{"compound": "Zr2O(11-20) slab", "space_group": "P-3m1, trigonal", "system": "6.5 Å film", "method": "LDA", "density of states within about 0.2 eV of the Fermi level [states/eV per atom]": 0.798}
{"compound": "Ga6Al2N3As5", "space_group": "P1, triclinic", "system": "neutral interstitial As (As_i), 32-atom cell", "method": "r2SCAN", "computed gap between filled and empty levels [eV]": 0.000}